Computed values

With MACE-MPA-0 (machine-learned potential), we obtain for tantalum arsenide (TaAs) in #109 a V/N of 17.5 A^3/atom.